With r2SCAN+rVV10 with HSE06 band edges, we obtain for a Ca-for-Rb substitution (CaRb) in rock salt rubidium hydride (Fm-3m) (atomic chemical potentials pinned by the products of host decomposition) a formation energy with Fermi level at valence band top (charge +1) of -2.21 eV and a formation energy with Fermi level at valence band top (charge 0) of 1.56 eV.
Calculations on a random alloy of Ag1.5Cu0.5CdGeS4 (Pmn2_1) with HSE06 yield a calculated band gap with spin-orbit coupling of 1.64 eV and a calculated gap bowing of 0.48 eV.
Calculations on tantalum pentoxide (010) (C2/m) (top layer Ta2O5, then Ta2O5, from the bulk band edges) with HSE06 yield an ionization potential of 7.7 eV.
Calculations on Ga-vacancy-assisted migration of Ga-site Si in gallium arsenide (q=-2) with CCSD(T) embedded in RPA+ (remark: this method missed its lab check) yield a migration barrier (in all three dimensions) of 2.45 eV.
With r2SCAN, we obtain for the (10-11) surface of C14 WBe2 (P63/mmc) (ending in half a plane of W over 2 Be and, on the other side, ending in half a plane of W over WBe) a mean surface energy of 3.64 J/m² and a mean tensile surface stress averaged over directions of 2.5 N/m.
Calculations on C2H7N4NaO2 (010) (Pnma) (top layer 2 H, then O and H, from the bulk band edges) with r2SCAN+rVV10 yield an electron affinity of 0.6 eV.
Calculations on L10 NiCu (100) (top layer Ni, then Cu) with r2SCAN yield a work function of 4.1 eV.
Calculations on a dilute Ga solute in tetragonal Nb3Si with r2SCAN (remark: it replaces Si) yield a heat of solution at saturation of 0.43 eV and a change of volume of 2.1 Å³ per solute atom.
Calculations on a random alloy of Co2Mn0.5Nb0.5Ga (Fm-3m) with r2SCAN yield a mixing energy of -1.9 meV/atom, an interaction parameter of -0.030 eV per shared site, a net spin moment of 0.76 μB/atom, a density of 8.86 g/cm³ and a volume above Vegard's law of 0.4 %.
With r2SCAN+rVV10 with HSE06 band edges, we obtain for Mg on Sc's site in Sc2TeSe2 (Immm) a transition level above valence band (0/-1) of 0.01 eV and a transition level below conduction band (0/-1) of 1.33 eV.
Calculations on a pair made of a Ca-for-Zr substitution and a Nb-for-Zr substitution (CaZr–NbZr) in monoclinic zirconia with HSE06 (remark: shallow levels aren't counted) yield a lowest stable charge of -3 e.
With r2SCAN+rVV10, we obtain for the (001) surface of Ba2AlS4 (P-1) (ending in Ba over S) a surface energy of 0.7 J/m².
Calculations on the (110) surface of Y3Ga5O12 (Ia-3d) (ending in half a plane of Ga over O, from the bulk band edges) with HSE06 yield an ionization potential of 8.0 eV.
With r2SCAN+U, we obtain for low-temperature clinopyroxene LiCrSi2O6 (010) (top layer half a layer of Li2O4, then CrSi2O2, O, O, O, O, CrSi2O2 and Li2O4) an outer atoms move out from slab middle (Li) of 0.46 Å and an outer atoms move out from slab middle (O) of 0.02 Å.
Calculations on antisite Sb on the La sublattice (SbLa) in lanthanum orthoantimonate (P2_1/c) with HSE06 (remark: further charges may be stable) yield a transition level above valence band (+2/0) of 2.07 eV and a transition level below conduction band (+2/0) of 2.89 eV.
Calculations on C15 ZrCo2 (100) (Fd-3m) (top layer half a layer of Zr, then 2 Co) with r2SCAN yield a tensile surface stress averaged over directions of 1.3 N/m.